First-principles data

When the reaction Ge-H* + MoOCl4 → Ge-MoOCl3* + HCl on H-terminated Si₀.₅Ge₀.₅(100)-(2×1) (one H per dimer atom) (surface cell area 1.22 nm²) is calculated with r²SCAN+rVV10 (remark: this method missed its lab check on barriers; one random arrangement of the alloy), the saddle-point energy relative to the isolated reactants is 0.07 eV.
We ran r²SCAN+rVV10 on the reaction O-H* + MoCl5 → O-MoCl4* + HCl at a full inhibitor layer of bis(dimethylamino)dimethylsilane (bound by SiMe2(NMe2)2 + H* → SiC4H12N* + C2H7N; 2.0 per nm²) on amorphous MoO₃ with an OH density of 4.1 nm⁻², as a model of native Mo oxide (surface cell area 1.46 nm²) (remark: not checked against measurements; from a constrained structure, not a true saddle; its electronic state is in doubt; one patch of a glass that a learned potential made) and found that its saddle-point energy relative to the isolated reactants is -0.29 eV and its shift of the transition-state energy by the inhibitor, inhibited less uninhibited surface, each at its best site is 0.01 eV.
When the reaction N-H* + MoO2Cl2 → N-MoO2Cl* + HCl on θ-TaN(0001), with a full layer of NH in the places of the next N (surface cell area 0.89 nm²) is calculated with r²SCAN+rVV10 (remark: this method missed its lab check on barriers; its electronic state is in doubt), the saddle-point energy relative to the isolated reactants is 0.09 eV.
We ran optB88-vdW//r²SCAN+rVV10 on the reaction HfCp(NMe2)3 → Hf(C5H5)(NMe2)2* + NMe2* (HfCp(NMe2)3 = (cyclopentadienyl)tris(dimethylamido)hafnium) at a full inhibitor layer of butyltrihydroxysilane (bound by Si(nBu)(OH)3 → SiC4H11O3* + ½ H2; 5.4 per nm²) on Cu(111) (clean surface) (surface cell area 1.48 nm²) (remark: not checked against measurements; a surface atom is drawn up, over an unknown barrier; from a constrained structure, not a true saddle; its electronic state is in doubt; the reference layer relaxed to a lower form) and found that its saddle-point energy relative to the isolated reactants is 2.57 eV, its surface reaction barrier starting from the adsorbed state is 3.32 eV and its shift of the transition-state energy by the inhibitor, inhibited less uninhibited surface, each at its best site is 2.96 eV.
We ran r²SCAN+rVV10 on the reaction [C4H9S]* + Hf(NMe2)4 → NMe2* + [C4H9S]Hf(NMe2)3 (Hf(NMe2)4 = tetrakis(dimethylamido)hafnium) at a full inhibitor layer of butanethiol (bound by BuSH → C4H9S* + H*; 3.6 per nm²), less one molecule per cell, on bare CoSi2(111), ending in a Si-Co-Si trilayer (1.10 nm² cell) (remark: not checked against measurements) and found that its saddle-point energy relative to the isolated reactants is 0.21 eV, its surface reaction barrier starting from the adsorbed state is 1.28 eV, its reaction energy to the adsorbed products, relative to the separated reactants is 0.16 eV and its ΔE_rxn (separated reactants → separated products) is 0.39 eV.
We ran optB88-vdW//r²SCAN+rVV10 on the reaction MoO2Cl2 → MoO2Cl* + Cl* at a full inhibitor layer of phenylphosphonic acid (bound by PhPO3H2 → PC6H6O3* + ½ H2; 2.0 per nm²) on bare Mo(110) (1.54 nm² cell) (remark: not checked against measurements; an unconfirmed saddle; other bonds change too) and found that its saddle-point energy relative to the isolated reactants is -1.21 eV and its surface reaction barrier starting from the adsorbed state is 1.10 eV.
When the reaction O-H* + MoO2Cl2 → O-MoO2Cl* + HCl at a full inhibitor layer of benzoic acid (bound by PhCOOH + OH* → C7H5O2* + H2O; 3.4 per nm²) on a-SiO₂ (4.1 OH/nm²) (surface cell area 1.45 nm²) is calculated with rev-vdW-DF2//r²SCAN+rVV10 (remark: not checked against measurements; one patch of a glass that a learned potential made; the slab has a lower form), the saddle-point energy relative to the isolated reactants is 1.28 eV, the surface reaction barrier starting from the adsorbed state is 1.63 eV, the reaction energy to the adsorbed products, relative to the separated reactants is 1.20 eV and the ΔE_rxn (separated reactants → separated products) is 0.84 eV.
We ran r²SCAN+rVV10 on the reaction O-[C3H9Si]* + Ru(EtCp)2 → O-Ru(EtCp)* + [C3H9Si]EtCp (Ru(EtCp)2 = bis(ethylcyclopentadienyl)ruthenium) at a full inhibitor layer of (dimethylamino)trimethylsilane (bound by SiMe3(NMe2) + H* → SiC3H9* + C2H7N; 2.3 per nm²), less one molecule per cell, on hydroxylated rutile SnO₂(110) (4.7 terminal and 4.7 bridging OH per nm²) (surface cell area 1.29 nm²) (remark: not checked against measurements; a higher saddle may lie on the way; from a constrained structure, not a true saddle; may be too low, as electrons probably enter the slab's coarsely sampled conduction band; sensitive to the slab's thickness; the true top may be higher) and found that its saddle-point energy relative to the isolated reactants is 2.79 eV.
We ran r²SCAN+rVV10 on the reaction O-H* + Ru(PhEt)(Et-chd) → O-Ru(PhEt)(Et-chd·H)* (Ru(PhEt)(Et-chd) = (1-ethyl-1,4-cyclohexadiene)(ethylbenzene)ruthenium) on TiN(111) with θ(O) = 1 at the next N sites and θ(H) = 1/3 on top of the O (surface cell area 0.93 nm²) (remark: this method missed its lab check on barriers; a higher saddle may lie on the way) and found that its saddle-point energy relative to the isolated reactants is 0.33 eV.
When the reaction O-H* + Hf(NMe2)4 → O-Hf(NMe2)3* + HNMe2 (Hf(NMe2)4 = tetrakis(dimethylamido)hafnium) at a full inhibitor layer of hexanethiol (bound by HexSH + OH* → C6H13S* + H2O; 4.2 per nm²), less one molecule per cell, on amorphous HfO2 with 6.7 OH per nm² (1.19 nm² cell) is calculated with r²SCAN+rVV10 (remark: not checked against measurements; one patch of a glass that a learned potential made; the top may be a constrained point on the way into the layer), the saddle-point energy relative to the isolated reactants is 0.74 eV and the shift of the transition-state energy by the inhibitor, inhibited less uninhibited surface, each at its best site is 2.79 eV.
We ran optB88-vdW//r²SCAN+rVV10 on the reaction [C4H9Si]H* + Ru(EtCp)2 → [C4H9Si]Ru(EtCp)* + EtCpH (Ru(EtCp)2 = bis(ethylcyclopentadienyl)ruthenium) at a full inhibitor layer of butylsilane (bound by SiH3(nBu) → SiC4H10* + H2; 6.3 per nm²) on bare Ru(0001) (1.57 nm² cell) (remark: not checked against measurements; from a constrained structure, not a true saddle; the reference layer relaxed to a lower form) and found that its saddle-point energy relative to the isolated reactants is 10.34 eV and its surface reaction barrier starting from the adsorbed state is 11.25 eV.
When the reaction [C8H17O3P]H* + HfCp(NMe2)3 → [C8H17O3P]Hf(C5H5)(NMe2)2* + HNMe2 (HfCp(NMe2)3 = (cyclopentadienyl)tris(dimethylamido)hafnium) at a full inhibitor layer of octylphosphonic acid (bound by OctPO3H2 + NH2* → PC8H18O3* + NH3; 4.3 per nm²), less one molecule per cell, on NH₂/NH-terminated amorphous Si₃N₄ (4.3 NH₂/nm², 4.3 NH/nm²) (surface cell area 1.16 nm²) is calculated with r²SCAN+rVV10 (remark: not checked against measurements; its edge-sharing tetrahedra may be unusually reactive; one patch of a glass that a learned potential made; the reference layer relaxed to a lower form; the slab has a lower form), the saddle-point energy relative to the isolated reactants is 0.81 eV, the surface reaction barrier starting from the adsorbed state is 1.54 eV, the reaction energy to the adsorbed products, relative to the separated reactants is -0.80 eV and the ΔE_rxn (separated reactants → separated products) is 0.07 eV.
We ran r²SCAN+rVV10 on the reaction CoCp(CO)2 → Co(C5H5)(CO)* + CO* (CoCp(CO)2 = dicarbonyl(cyclopentadienyl)cobalt) at a full inhibitor layer of (dimethylamino)trimethylsilane (bound by SiMe3(NMe2) → SiC5H14N* + ½ H2; 2.0 per nm²) on Co(0001) (clean surface) (surface cell area 1.47 nm²) (remark: not checked against measurements; from a constrained structure, not a true saddle) and found that its saddle-point energy relative to the isolated reactants is -1.55 eV, its surface reaction barrier starting from the adsorbed state is 0.20 eV and its shift of the transition-state energy by the inhibitor, inhibited less uninhibited surface, each at its best site is 0.97 eV.
We ran optB88-vdW//r²SCAN+rVV10 on the reaction HfCp(NMe2)3 → C11H22HfN3* + H* (by C-H scission; HfCp(NMe2)3 = (cyclopentadienyl)tris(dimethylamido)hafnium) at a full inhibitor layer of butyltrihydroxysilane (bound by Si(nBu)(OH)3 → SiC4H11O3* + ½ H2; 5.4 per nm²), less one molecule per cell, on W(110) (clean surface) (surface cell area 1.48 nm²) (remark: not checked against measurements; from a constrained structure, not a true saddle; the reference layer relaxed to a lower form) and found that its saddle-point energy relative to the isolated reactants is 5.38 eV, its surface reaction barrier starting from the adsorbed state is 6.36 eV and its shift of the transition-state energy by the inhibitor, inhibited less uninhibited surface, each at its best site is 7.90 eV.
When the reaction N-H* + Hf(MeCp)2Me(OMe) → N-Hf(MeCp)2Me* + MeOH (Hf(MeCp)2Me(OMe) = methoxo(methyl)bis(methylcyclopentadienyl)hafnium) on NH₂/H-terminated Si(100)-(2×1) (one of each per dimer, all NH₂ on the same side of the dimer row) (surface cell area 1.18 nm²) is calculated with ωB97M-V//r²SCAN+rVV10 (remark: r2SCAN+rVV10 missed its lab check on barriers; a lower path may exist), the saddle-point energy relative to the isolated reactants is 0.22 eV.
We ran rev-vdW-DF2//r²SCAN+rVV10 on the reaction O-H* + MoO2Cl2 → O-MoO2Cl* + HCl at a full inhibitor layer of trimethoxy(phenyl)silane (bound by SiPh(OMe)3 + H* → SiC8H11O2* + CH4O; 1.8 per nm²) on a-Al₂O₃ (7.2 OH/nm²) (surface cell area 1.11 nm²) (remark: not checked against measurements; one patch of a glass that a learned potential made; the slab has a lower form) and found that its saddle-point energy relative to the isolated reactants is 0.32 eV, its surface reaction barrier starting from the adsorbed state is 0.85 eV, its reaction energy to the adsorbed products, relative to the separated reactants is 0.29 eV and its ΔE_rxn (separated reactants → separated products) is -0.21 eV.
When the reaction Ru(acac)2* + H2 → RuH(acac)* + Hacac on amorphous Ta2O5 with 4.7 OH per nm², carrying the product of O-H* + Ru(acac)3 → O-Ru(acac)2* + Hacac (1.27 nm² cell) is calculated with rev-vdW-DF2//r²SCAN+rVV10 (remark: not checked against measurements; a higher saddle may lie on the way; a structure isn't fully relaxed; an unconfirmed saddle; one patch of a glass that a learned potential made; the slab has a lower form), the saddle-point energy relative to the isolated reactants is 0.78 eV.
We ran optB88-vdW//r²SCAN+rVV10 on the reaction Hf(NMe2)4 → C8H23HfN4* + H* (by C-H scission; Hf(NMe2)4 = tetrakis(dimethylamido)hafnium) at a full inhibitor layer of butanethiol (bound by BuSH → C4H9S* + H*; 2.5 per nm²), less one molecule per cell, on clean TiC(100) surface (surface cell area 1.21 nm²) (remark: not checked against measurements) and found that its saddle-point energy relative to the isolated reactants is -0.03 eV, its shift of the transition-state energy by the inhibitor, inhibited less uninhibited surface, each at its best site is 1.33 eV and its reaction energy to the adsorbed products, relative to the separated reactants is -0.15 eV.
When the reaction O-[C6H11]* + Ru(EtCp)2 → O-Ru(EtCp)* + [C6H11]EtCp (Ru(EtCp)2 = bis(ethylcyclopentadienyl)ruthenium) at a full inhibitor layer of 3-hexyne (bound by hexyne + H* → C6H11*; 2.7 per nm²), less one molecule per cell, on amorphous WO3 with 4.1 OH per nm² (a model of tungsten's native oxide) (1.46 nm² cell) is calculated with r²SCAN+rVV10 (remark: not checked against measurements; from a constrained structure, not a true saddle; one patch of a glass that a learned potential made), the saddle-point energy relative to the isolated reactants is 4.24 eV and the surface reaction barrier starting from the adsorbed state is 5.19 eV.
We ran r²SCAN+rVV10 on the reaction [C2H3O2]* + Ru(EtCp)2 → EtCp* + [C2H3O2]Ru(EtCp)* (Ru(EtCp)2 = bis(ethylcyclopentadienyl)ruthenium) at a full inhibitor layer of acetic acid (bound by AcOH + OH* → C2H3O2* + H2O; 3.8 per nm²), less one molecule per cell, on model ruthenium native oxide, disordered RuO₂ on Ru(0001), OH density 3.8 per nm² (surface cell area 1.57 nm²) (remark: not checked against measurements; from a constrained structure, not a true saddle; one patch of a glass that a learned potential made; the reference layer relaxed to a lower form) and found that its saddle-point energy relative to the isolated reactants is 1.35 eV and its surface reaction barrier starting from the adsorbed state is 2.34 eV.
We ran optB88-vdW//r²SCAN+rVV10 on the reaction Hf(NMe2)4 → C8H23HfN4* + H* (by C-H scission; Hf(NMe2)4 = tetrakis(dimethylamido)hafnium) at a full inhibitor layer of (dimethylamino)trimethylsilane (bound by SiMe3(NMe2) → SiC5H14N* + ½ H2; 1.9 per nm²) on Ir(111) (clean surface) (surface cell area 1.59 nm²) (remark: not checked against measurements) and found that its saddle-point energy relative to the isolated reactants is 0.30 eV, its surface reaction barrier starting from the adsorbed state is 1.33 eV, its shift of the transition-state energy by the inhibitor, inhibited less uninhibited surface, each at its best site is 2.80 eV and its reaction energy to the adsorbed products, relative to the separated reactants is -0.14 eV.
When the reaction O-H* + HfCp(NMe2)3 → O-Hf(NMe2)3* + CpH (HfCp(NMe2)3 = (cyclopentadienyl)tris(dimethylamido)hafnium) on hydroxylated h-La₂O₃(0001) with 10.0 OH nm⁻² (surface cell area 1.20 nm²) is calculated with optB88-vdW//r²SCAN+rVV10 (remark: r2SCAN+rVV10 missed its lab check on barriers; a lower path may exist; other bonds change too; the slab has a lower form; the surface has many forms, and lower ones may exist), the saddle-point energy relative to the isolated reactants is -0.71 eV.
When the reaction Ru(tmm)(CO)3 → Ru(tmm)(CO)2* + CO* (Ru(tmm)(CO)3 = tricarbonyl(trimethylenemethane)ruthenium) on clean NiAl(110) surface (surface cell area 0.92 nm²) is calculated with RPBE//r²SCAN+rVV10 (remark: r2SCAN+rVV10 missed its lab check on barriers; a higher saddle may lie on the way; a lower path may exist), the saddle-point energy relative to the isolated reactants is 1.44 eV.
We ran HSE06-D3(BJ)//r²SCAN+rVV10 on the reaction O-H* + Ru(EtCp)2 → O-Ru(EtCp)* + EtCpH (Ru(EtCp)2 = bis(ethylcyclopentadienyl)ruthenium) at a full inhibitor layer of (dimethylamino)trimethylsilane (bound by SiMe3(NMe2) + H* → SiC3H9* + C2H7N; 2.8 per nm²) on OH-terminated wurtzite ZnO(0001) with a bridging hydroxyl density of 5.6 nm⁻² (surface cell area 1.44 nm²) (remark: not checked against measurements; from a constrained structure, not a true saddle; the polar slab has an unscreened field) and found that its saddle-point energy relative to the isolated reactants is 4.61 eV, its surface reaction barrier starting from the adsorbed state is 5.16 eV and its shift of the transition-state energy by the inhibitor, inhibited less uninhibited surface, each at its best site is 3.64 eV.
We ran r²SCAN+rVV10 on the reaction O-[C6H11]* + HfCl4 → O-HfCl3* + [C6H11]Cl at a full inhibitor layer of 3-hexyne (bound by hexyne + H* → C6H11*; 2.8 per nm²) on wurtzite CoO(0001) with 5.7 bridging OH per nm² (a model of cobalt's native oxide) (1.40 nm² cell) (remark: not checked against measurements; from a constrained structure, not a true saddle) and found that its saddle-point energy relative to the isolated reactants is 2.41 eV and its surface reaction barrier starting from the adsorbed state is 2.77 eV.